Relaxed structures from a DFT study of the Ga vacancy at the perfect basal screw dislocation in GaN (P63mc)

They can include metastable forms and reference structures, such as a clean host or a free molecule. Learned potentials proposed many of the starting structures, and made any amorphous part.

The defect in the dipole's cell (Ga287N288, charge +3), relaxed in r2SCAN:
575
Lattice="16.6421 -15.5336 1.5917 16.5744 15.5336 -1.592 0 0 12.7345" pbc="T T T"
Ga 10.364 8.089 -0.681
N 23.267 7.44 -0.579
Ga 12.213 10.67 -0.566
N 12.205 7.469 -0.506
N 21.436 10.042 -0.464
Ga 12.219 5.513 -0.424
Ga 23.245 5.514 -0.4
N 17.735 7.462 -0.372
Ga 15.893 8.101 -0.4
Ga 21.412 8.098 -0.445
N 15.895 10.056 -0.441
Ga 17.737 10.683 -0.404
N 17.729 12.635 -0.353
Ga 15.895 13.271 -0.368
N 15.902 4.872 -0.287
N 21.432 4.859 -0.288
Ga 17.732 5.512 -0.262
N 12.199 2.27 -0.165
Ga 15.873 2.922 -0.094
N 17.704 2.276 -0.034
N 23.219 2.263 -0.042
Ga 21.356 2.909 -0.044
N 15.904 -0.314 0.168
N 21.425 -0.326 0.238
Ga 12.228 0.327 0.201
Ga 17.73 0.326 0.159
N 3.877 2.265 0.179
Ga 29.823 3.001 0.157
N 17.75 -2.902 0.333
Ga 15.914 -2.259 0.316
Ga 23.245 0.305 0.341
N 12.234 -2.92 0.412
Ga 21.426 -2.284 0.405
N 10.419 -0.324 0.394
Ga 12.241 -4.855 0.515
Ga 7.617 2.899 0.541
Ga 23.29 -4.884 0.603
N 23.267 -2.928 0.555
Ga 10.406 -2.261 0.557
N 7.621 4.849 0.584
N 10.406 -5.537 0.706
N 27.007 -5.479 0.838
N 27.047 -0.388 0.788
Ga 27.015 -2.346 0.86
Ga 9.448 5.492 0.941
N 9.433 7.448 0.901
Ga 6.697 -4.844 0.978
N 6.691 -2.9 0.983
Ga 24.148 8.134 0.989
N 13.133 10.053 1.04
N 28.858 -2.9 1.072
Ga 13.132 8.097 1.094
Ga 20.501 10.683 1.139
Ga 4.853 -2.272 1.175
Ga 28.831 0.314 1.212
N 9.393 2.25 1.245
N 24.129 4.836 1.226
N 13.147 4.871 1.195
Ga 25.799 5.649 1.159
N 14.972 7.466 1.191
N 20.501 7.454 1.165
Ga 18.654 8.097 1.213
N 18.663 10.047 1.184
Ga 14.974 10.682 1.15
N 14.968 12.639 1.208
Ga 18.659 13.265 1.249
N 32.526 -0.304 1.346
Ga 6.648 0.346 1.304
N 18.663 4.866 1.34
Ga 14.978 5.513 1.286
Ga 20.488 5.508 1.305
N 4.839 -0.325 1.369
Ga 1.157 0.322 1.421
Ga 13.127 2.923 1.417
N 25.764 2.046 1.543
N 14.956 2.279 1.508
Ga 18.634 2.915 1.534
N 15.016 -13.246 1.64
N 20.477 2.267 1.574
Ga 24.098 2.873 1.581
Ga 18.712 -12.616 1.713
Ga 14.982 0.331 1.742
N 28.884 2.281 1.666
N 13.159 -0.318 1.808
N 18.663 -0.318 1.768
Ga 20.491 0.312 1.804
Ga 4.81 2.918 1.812
Ga 27.19 3.062 1.814
N 18.72 -10.668 1.888
Ga 15.111 -9.99 1.918
N 14.995 -2.902 1.922
Ga 18.672 -2.267 1.916
N 13.257 -10.62 2.021
Ga 20.559 -10.029 1.973
N 15.029 -8.058 1.99
Ga 18.709 -7.436 1.995
N 18.69 -5.491 1.994
Ga 15.013 -4.842 2.002
N 20.509 -2.914 1.995
Ga 13.16 -2.259 1.974
N 24.173 -0.372 1.979
Ga 9.44 0.327 1.974
N 6.598 2.235 2.003
N 20.539 -8.084 2.07
Ga 13.197 -7.421 2.078
N 13.171 -5.493 2.094
Ga 20.53 -4.865 2.051
N 24.229 -5.512 2.211
N 9.46 -2.912 2.19
Ga 24.191 -2.31 2.158
Ga 6.675 5.479 2.165
N 9.448 -8.082 2.334
Ga 24.234 -7.467 2.26
Ga 9.47 -4.849 2.301
Ga 25.982 0.291 2.263
N 27.064 4.889 2.312
Ga 26.062 -4.878 2.418
N 26.041 -2.918 2.412
Ga 10.364 8.084 2.506
N 7.629 -5.48 2.564
Ga 7.636 -2.254 2.565
N 10.393 4.856 2.575
N 23.257 7.447 2.612
Ga 12.197 10.683 2.617
Ga 29.777 -2.268 2.702
N 12.205 7.464 2.679
Ga 21.408 8.102 2.747
N 21.432 10.047 2.72
N 15.897 10.051 2.745
N 3.921 -2.903 2.767
N 7.68 -0.314 2.757
N 29.774 -0.301 2.793
Ga 10.378 2.914 2.832
Ga 12.22 5.511 2.76
Ga 23.193 5.508 2.839
N 17.737 7.46 2.812
Ga 15.895 8.098 2.784
Ga 17.738 10.681 2.781
N 17.733 12.632 2.832
Ga 15.897 13.265 2.818
N 15.903 4.871 2.896
N 21.396 4.854 2.917
Ga 17.734 5.509 2.921
N 2.075 -0.318 2.993
Ga 3.908 0.333 3.002
Ga 31.614 0.32 2.958
N 12.199 2.27 3.017
N 17.718 2.276 3.137
Ga 15.882 2.921 3.084
N 23.189 2.249 3.213
Ga 21.37 2.9 3.166
N 17.777 -13.266 3.272
Ga 15.972 -12.611 3.27
N 15.908 -0.311 3.348
Ga 17.736 0.326 3.339
Ga 29.839 2.953 3.301
N 21.41 -0.335 3.428
Ga 12.228 0.327 3.385
N 3.872 2.266 3.361
N 15.98 -10.666 3.485
Ga 17.819 -10.02 3.49
N 17.752 -2.902 3.513
Ga 15.917 -2.257 3.498
Ga 23.236 0.294 3.523
N 21.476 -10.667 3.566
Ga 12.321 -9.943 3.63
N 17.782 -8.075 3.579
Ga 15.957 -7.417 3.585
N 15.93 -5.48 3.595
Ga 17.772 -4.847 3.579
N 12.238 -2.91 3.592
Ga 21.428 -2.287 3.589
N 10.419 -0.322 3.577
N 12.252 -8.034 3.682
Ga 21.467 -7.458 3.675
N 21.453 -5.508 3.655
Ga 12.249 -4.842 3.696
N 23.264 -2.938 3.737
Ga 10.406 -2.259 3.741
Ga 7.619 2.899 3.725
N 23.304 -8.101 3.834
Ga 23.289 -4.885 3.784
N 7.622 4.848 3.767
Ga 10.423 -7.401 3.909
N 10.403 -5.483 3.888
N 26.989 -0.291 3.913
N 27.004 -5.492 4.026
Ga 26.983 -2.26 4.008
Ga 26.004 5.519 4.046
Ga 9.449 5.491 4.125
N 9.433 7.445 4.087
Ga 6.69 -4.832 4.178
N 6.689 -2.89 4.17
Ga 24.186 8.107 4.174
N 13.128 10.058 4.221
N 28.824 -2.888 4.257
Ga 13.131 8.101 4.276
Ga 14.97 10.682 4.332
Ga 20.501 10.683 4.326
Ga 4.851 -2.269 4.359
Ga 28.802 0.312 4.38
N 9.394 2.251 4.429
N 24.212 4.844 4.376
N 13.146 4.87 4.38
N 14.971 7.467 4.376
N 20.496 7.456 4.354
Ga 18.653 8.097 4.399
N 18.663 10.046 4.369
N 14.959 12.638 4.39
Ga 18.662 13.263 4.432
N 32.533 -0.313 4.538
Ga 6.648 0.348 4.487
N 18.651 4.867 4.531
Ga 14.977 5.513 4.469
Ga 20.474 5.509 4.503
N 4.838 -0.322 4.55
Ga 1.157 0.321 4.607
Ga 13.128 2.923 4.598
N 14.958 2.279 4.685
Ga 18.623 2.915 4.72
N 15.045 -13.261 4.836
N 20.45 2.264 4.767
N 28.892 2.279 4.844
Ga 24.103 2.885 4.798
Ga 18.704 -12.618 4.894
Ga 14.983 0.331 4.923
N 13.16 -0.315 4.992
N 18.653 -0.32 4.953
Ga 20.48 0.313 4.988
Ga 4.811 2.918 4.992
N 18.72 -10.67 5.071
Ga 15.071 -10.005 5.088
N 14.998 -2.896 5.105
Ga 18.67 -2.269 5.1
N 13.222 -10.646 5.167
Ga 20.557 -10.03 5.156
N 15.025 -8.065 5.173
Ga 18.707 -7.438 5.178
N 18.687 -5.493 5.177
Ga 20.528 -4.868 5.233
Ga 15.016 -4.834 5.188
N 20.506 -2.918 5.178
Ga 13.161 -2.257 5.159
N 24.159 -0.376 5.163
Ga 9.441 0.328 5.159
N 25.746 2.138 5.25
N 6.599 2.237 5.185
Ga 27.229 3.08 5.164
N 20.537 -8.085 5.253
Ga 13.204 -7.397 5.266
N 13.175 -5.471 5.281
Ga 24.185 -2.308 5.336
Ga 6.676 5.481 5.348
Ga 24.237 -7.463 5.443
N 24.233 -5.508 5.395
N 9.457 -2.901 5.377
N 9.461 -8.09 5.494
Ga 9.465 -4.837 5.496
Ga 25.968 0.29 5.457
N 27.087 4.932 5.498
Ga 26.065 -4.855 5.592
N 26.046 -2.889 5.585
N 7.632 -5.487 5.747
Ga 10.362 8.088 5.686
Ga 7.635 -2.248 5.752
N 10.393 4.857 5.76
N 23.264 7.442 5.79
Ga 12.194 10.687 5.797
Ga 29.764 -2.264 5.875
N 7.678 -0.309 5.943
Ga 12.219 5.513 5.943
N 12.203 7.468 5.861
Ga 21.421 8.098 5.928
N 21.435 10.044 5.904
N 15.897 10.053 5.928
N 3.924 -2.903 5.952
N 29.757 -0.297 5.975
Ga 10.379 2.915 6.016
Ga 23.249 5.497 5.978
N 17.735 7.462 5.998
Ga 15.893 8.099 5.968
Ga 17.739 10.679 5.964
N 17.735 12.631 6.016
Ga 15.9 13.259 5.994
Ga 31.605 0.313 6.137
N 15.897 4.873 6.082
N 21.422 4.86 6.093
Ga 17.727 5.512 6.108
N 2.082 -0.32 6.176
Ga 3.912 0.332 6.186
N 12.2 2.27 6.201
N 17.697 2.275 6.317
Ga 15.87 2.923 6.267
N 23.148 2.243 6.418
Ga 21.35 2.906 6.351
N 17.781 -13.267 6.461
Ga 15.973 -12.615 6.453
N 15.903 -0.311 6.534
Ga 17.729 0.326 6.523
N 3.88 2.265 6.544
Ga 29.828 2.944 6.474
N 21.394 -0.342 6.613
Ga 12.229 0.327 6.569
N 15.97 -10.669 6.657
N 21.478 -10.666 6.747
Ga 17.811 -10.023 6.666
N 17.75 -2.904 6.697
Ga 15.916 -2.256 6.683
Ga 23.215 0.296 6.692
Ga 12.337 -9.951 6.801
N 17.782 -8.078 6.762
Ga 15.955 -7.424 6.765
N 15.929 -5.484 6.779
N 21.452 -5.509 6.838
Ga 17.77 -4.849 6.762
N 12.236 -2.909 6.778
Ga 21.423 -2.291 6.77
N 10.419 -0.321 6.763
N 12.264 -8.035 6.86
Ga 21.467 -7.458 6.857
Ga 12.244 -4.843 6.883
N 23.261 -2.939 6.921
Ga 10.406 -2.258 6.928
Ga 7.618 2.899 6.908
N 23.305 -8.098 7.017
Ga 23.288 -4.885 6.964
N 7.622 4.85 6.951
Ga 10.411 -7.431 7.074
N 10.405 -5.495 7.069
N 26.97 -0.271 7.138
Ga 26.037 5.492 7.128
N 27.001 -5.485 7.205
Ga 26.977 -2.245 7.189
Ga 9.449 5.493 7.308
N 9.433 7.45 7.269
Ga 24.2 8.094 7.347
Ga 6.696 -4.84 7.359
N 6.691 -2.894 7.355
N 28.817 -2.882 7.44
N 13.129 10.062 7.401
Ga 4.854 -2.271 7.545
N 24.237 4.826 7.545
N 20.502 7.458 7.537
Ga 13.13 8.103 7.457
Ga 14.972 10.682 7.515
Ga 20.505 10.679 7.508
Ga 28.791 0.318 7.554
N 9.394 2.252 7.613
N 13.144 4.872 7.564
N 14.969 7.47 7.56
Ga 18.657 8.097 7.582
N 18.665 10.047 7.553
N 14.965 12.641 7.572
Ga 18.663 13.262 7.617
N 4.839 -0.323 7.736
N 32.539 -0.319 7.713
Ga 6.649 0.346 7.672
N 18.658 4.871 7.713
Ga 14.974 5.515 7.654
Ga 20.488 5.513 7.673
Ga 1.166 0.314 7.787
Ga 13.125 2.924 7.784
N 14.954 2.279 7.872
N 20.405 2.26 7.937
Ga 18.593 2.919 7.897
N 15.041 -13.267 8.028
N 28.849 2.286 8.04
Ga 24.122 2.866 7.951
Ga 18.716 -12.618 8.072
N 18.645 -0.324 8.14
Ga 14.98 0.33 8.109
N 18.724 -10.67 8.246
N 13.158 -0.318 8.178
Ga 20.469 0.31 8.169
Ga 4.811 2.918 8.178
N 13.24 -10.657 8.345
Ga 15.08 -10.009 8.265
Ga 20.56 -10.029 8.337
N 14.997 -2.898 8.289
Ga 13.159 -2.261 8.345
Ga 18.666 -2.271 8.283
N 24.145 -0.376 8.342
Ga 9.44 0.327 8.344
N 15.028 -8.069 8.358
N 20.538 -8.084 8.437
Ga 13.203 -7.404 8.443
Ga 18.707 -7.438 8.359
N 18.687 -5.493 8.361
Ga 20.527 -4.869 8.416
Ga 15.014 -4.837 8.371
N 20.503 -2.92 8.364
N 6.6 2.236 8.37
N 13.174 -5.477 8.468
Ga 24.178 -2.306 8.512
Ga 6.675 5.481 8.531
Ga 24.235 -7.461 8.626
N 24.23 -5.503 8.58
N 9.46 -2.914 8.564
N 27.079 4.925 8.619
N 9.465 -8.099 8.676
Ga 9.47 -4.856 8.679
Ga 25.933 0.311 8.668
Ga 27.194 3.033 8.653
Ga 26.063 -4.859 8.77
N 26.042 -2.888 8.766
N 25.635 2.159 8.833
N 7.635 -5.497 8.93
Ga 7.638 -2.256 8.936
N 10.392 4.859 8.944
Ga 10.363 8.091 8.869
Ga 29.774 -2.272 9.045
N 23.277 7.432 8.975
N 12.203 7.469 9.044
Ga 12.203 10.681 8.983
N 3.925 -2.906 9.136
N 7.679 -0.314 9.127
N 29.771 -0.294 9.142
Ga 12.218 5.513 9.127
Ga 23.269 5.495 9.118
Ga 21.428 8.094 9.111
N 21.44 10.04 9.089
N 15.896 10.057 9.113
Ga 17.739 10.68 9.147
Ga 10.378 2.916 9.2
N 17.734 7.464 9.18
Ga 15.893 8.102 9.151
N 17.733 12.632 9.2
Ga 15.901 13.263 9.183
Ga 31.629 0.292 9.314
N 15.899 4.873 9.264
N 21.435 4.865 9.275
Ga 17.729 5.514 9.29
N 2.081 -0.321 9.363
Ga 3.912 0.331 9.371
N 12.199 2.27 9.386
N 23.047 2.234 9.541
N 17.697 2.277 9.511
Ga 15.868 2.923 9.455
Ga 21.271 2.916 9.507
Ga 29.94 2.957 9.524
N 17.799 -13.273 9.643
Ga 16.005 -12.619 9.616
N 15.901 -0.313 9.719
Ga 17.727 0.326 9.709
N 3.879 2.264 9.73
N 15.994 -10.676 9.828
Ga 17.829 -10.021 9.845
N 21.394 -0.344 9.802
Ga 12.227 0.327 9.753
N 21.476 -10.666 9.932
N 17.784 -8.078 9.946
Ga 15.958 -7.421 9.944
Ga 17.771 -4.849 9.947
N 17.749 -2.904 9.883
Ga 15.914 -2.258 9.867
N 10.419 -0.326 9.947
Ga 23.205 0.304 9.858
Ga 12.33 -9.972 9.954
N 12.269 -8.056 10.042
Ga 21.467 -7.456 10.041
N 15.93 -5.484 9.962
N 21.453 -5.505 10.023
N 12.235 -2.921 9.964
Ga 21.415 -2.291 9.955
Ga 12.24 -4.859 10.069
N 23.262 -2.924 10.109
Ga 10.406 -2.264 10.111
Ga 7.618 2.899 10.092
N 7.621 4.849 10.135
N 23.304 -8.097 10.2
Ga 23.289 -4.882 10.15
Ga 10.412 -7.471 10.252
N 10.403 -5.527 10.26
N 26.994 -0.267 10.327
Ga 26.086 5.393 10.256
N 27.004 -5.477 10.388
Ga 26.996 -2.299 10.355
Ga 6.703 -4.853 10.541
N 6.693 -2.904 10.54
Ga 9.448 5.494 10.491
N 9.433 7.452 10.452
Ga 24.213 8.066 10.536
N 28.832 -2.877 10.62
Ga 13.132 8.098 10.641
N 13.133 10.055 10.583
Ga 4.857 -2.275 10.728
Ga 28.806 0.273 10.705
N 13.145 4.872 10.747
N 14.971 7.467 10.743
N 20.499 7.457 10.716
N 18.664 10.047 10.737
Ga 14.971 10.688 10.699
Ga 20.503 10.68 10.689
N 9.394 2.25 10.796
N 27.711 3.19 10.833
N 24.278 4.82 10.759
Ga 14.976 5.514 10.838
Ga 18.653 8.098 10.764
N 14.957 12.652 10.755
Ga 18.662 13.264 10.801
N 4.84 -0.326 10.92
N 32.537 -0.314 10.905
Ga 6.65 0.345 10.855
N 18.66 4.87 10.893
Ga 20.487 5.515 10.852
Ga 1.164 0.32 10.973
Ga 13.125 2.924 10.968
Ga 23.916 2.951 11.016
N 14.954 2.279 11.06
N 20.42 2.268 11.14
Ga 18.6 2.919 11.093
N 15.086 -13.289 11.209
N 28.768 2.462 11.22
Ga 18.714 -12.617 11.264
N 18.65 -0.321 11.324
Ga 14.98 0.33 11.294
N 18.721 -10.669 11.436
Ga 15.131 -9.998 11.432
N 13.158 -0.32 11.361
Ga 20.472 0.316 11.356
Ga 4.812 2.917 11.363
N 27.42 4.316 11.386
N 13.306 -10.677 11.48
Ga 20.56 -10.029 11.523
N 15.032 -8.068 11.542
Ga 18.709 -7.437 11.544
N 18.689 -5.492 11.545
N 14.994 -2.904 11.474
Ga 13.158 -2.263 11.526
Ga 18.666 -2.269 11.468
N 24.21 -0.323 11.536
Ga 9.441 0.327 11.526
N 20.539 -8.083 11.62
Ga 13.2 -7.424 11.62
Ga 20.528 -4.866 11.603
Ga 15.012 -4.843 11.555
N 20.505 -2.915 11.552
N 6.6 2.235 11.554
N 13.172 -5.497 11.657
N 9.461 -2.921 11.747
Ga 24.176 -2.324 11.702
Ga 6.675 5.479 11.715
Ga 24.235 -7.462 11.81
N 24.232 -5.501 11.763
N 9.487 -8.192 11.891
Ga 9.473 -4.862 11.858
Ga 26.044 -0.032 11.939
Ga 26.064 -4.864 11.959
N 26.05 -2.876 11.95
N 7.644 -5.52 12.114
Ga 7.64 -2.256 12.117
N 10.393 4.858 12.126
Ga 29.769 -2.248 12.237
N 3.923 -2.906 12.318
N 7.681 -0.315 12.309
N 29.753 -0.236 12.312
Ga 10.378 2.915 12.383
N 2.079 -0.319 12.546
Ga 31.618 0.334 12.498
Ga 3.911 0.331 12.554
N 17.786 -13.267 12.831
Ga 15.989 -12.602 12.832
N 15.98 -10.66 13.03
Ga 17.825 -10.018 13.038
N 21.476 -10.667 13.116
Ga 12.491 -10.02 13.131
N 17.785 -8.075 13.131
Ga 15.961 -7.418 13.131
N 15.932 -5.482 13.145
Ga 17.773 -4.847 13.131
N 12.251 -8.126 13.228
Ga 21.467 -7.457 13.226
N 21.454 -5.506 13.207
N 23.304 -8.099 13.382
Ga 10.413 -7.475 13.428
